amorphous InGaZnO_x (In/Ga/Zn molar ratio 1/3/2), Ga atom (bonded to 5 O; 3.49 Å from the defect) at an O vacancy holding one H (charge +1; as H on metal; the missing O was bonded to 1 Ga and 3 Zn; nearest metals Ga at 1.7 Å, Zn at 2.1 Å, Zn at 2.1 Å, Zn at 2.3 Å and Ga at 3.0 Å) by HSE06 on r2SCAN geometries (remark: such values missed their lab check; a learned potential made the glass) -> C_Q(⁷¹Ga) 25.0 MHz
bare, unpassivated amorphous Al2O3, Hf atom (bonded to 4 Cl, and to 2 O of the surface) of intact adsorbed HfCl4, areal coverage of 0.90 per square nanometer by PBEsol ΔSCF on r2SCAN+rVV10 geometries (remark: its lab check passed, but had no case like this; one small patch, and a learned potential made the glass; its calibration, in a metal, may not carry over; at best metastable, as a reacted form is lower; less sure for a transition metal in a compound) -> Hf 4f7/2 core-electron binding energy (CEBE) from the adsorbate-free substrate's vacuum level on a scale anchored to one measured line 22.80 eV
amorphous In-Ga-Zn oxide (In:Ga:Zn = 2:1:1), Ga atom (bonded to 6 O; 3.88 Å from the defect) at an O vacancy (charge +2; the missing O was bonded to 2 Ga and 1 Zn; nearest metals Zn at 2.0 Å, Ga at 2.2 Å, Ga at 2.3 Å, Ga at 2.5 Å and Ga at 3.3 Å) by HSE06 on r2SCAN geometries (remark: such values missed their lab check; a learned potential made the glass) -> C_Q(⁷¹Ga) -26.1 MHz
electron-impact cracking of NbFCl2 gas to NbFCl⁺ + Cl + 2e⁻ by ωB97M-V//ωB97X-D3(BJ) (remark: not checked against measurements) -> 0 K thermochemical limit for the reaction 12.41 eV
Ag (metallic silver) (space group Fm-3m), (775)-oriented surface, off-cut from (111), not reconstructed by PBEsol (remark: not checked against measurements) -> E_surf 1.08 J/m²; vs expt.: Ag (Fm-3m): mean surface energy 1.14 J/m² (crystal-vapor)
the gas-phase ion-pair formation e⁻ + W(CO)3(N2) → W(CO)2(N2)⁻ + CO⁺ + e⁻ by PBE0-D3(BJ)//ωB97X-D3(BJ) (remark: not checked against measurements) -> 0 K thermochemical limit for the reaction 14.80 eV
NH3 adsorbed on zinc-blende ZnS(110), with one H2S for each top Zn, a third of them split into SH and H, 0.82 intact molecules per nm² by r2SCAN+rVV10 (remark: the surface is metastable, as it has a lower form; at best metastable, as a reacted form is lower in r2SCAN+rVV10) -> shortest H-bond distance r(H···N), surface S-H donor 1.73 angstrom, largest N-H bond length change upon adsorption 0.004 angstrom
quartz (silicon(IV) oxide) (space group P3_221), tin–boron defect pair (Sn_Si–B_Si), charge 0, spin 1/2, about C1 symmetry, nucleus: B with 4 O at 1.40 to 1.50 Å, part of the defect, 1.5 Å from the atom with the most spin by r2SCAN on HSE06 geometries -> ¹¹B quadrupolar coupling constant C_Q 1.20 MHz, local spin population from Voronoi analysis -0.016 electrons